Compound & Space group & System & Method & Remark & Result \\
\hline
Zr5Pt3 & P63/mcm & r2SCAN-relaxed structure & r2SCAN meta-GGA & - & a-axis ρ₀λ figure of merit in the constant-mean-free-path approximation 30.2 ×10⁻¹⁶ Ω m²; (ρ₀λ)_c, constant mean free path 10.7 ×10⁻¹⁶ Ω m²; ρ_0λ from the directionally averaged conductivity in the constant-mean-free-path approximation 18.8 ×10⁻¹⁶ Ω m² \\
Hf0.5Zr0.5O2 with the monoclinic P21/c structure, B acceptors on 12.5% of the cation sublattice, O-site vacancies (3.12%) providing charge compensation & - & zero external stress, random alloy modelled by one Hf14Zr14B4O62 SQS & DFT-LDA & not checked against measurements & theoretical bandgap (counting any defect levels) 3.7 eV \\